* Sb2SSeTe in P1, #1, neutral vacant Se site (VSe) (site 1 of 3), 30-atom cell, μi = μi(pure element): r2SCAN+D3(BJ) E$_{f}$ 1.12 eV
* AgAuSn in F$\bar{4}$3m, #216, neutral silver vacancy (VAg), 24 atoms per supercell, pure elements as reference: AM05 (remark: doubtful: it includes the strain energy of another functional's geometry) E$_{f}$ 0.74 eV
* LaMn$_{2}$Al$_{2}$C in P4/mmm, #123, neutral carbon-on-aluminum antisite (CAl), 24 atoms per supercell, pure elements as reference: mBEEF (remark: doubtful: it includes the strain energy of another functional's geometry) E$_{f}$ 1.28 eV
* Mo$_{8}$AlCdGe$_{2}$C$_{4}$ in Imm2, #44: r2SCAN formation energy per atom -0.08 eV atom⁻¹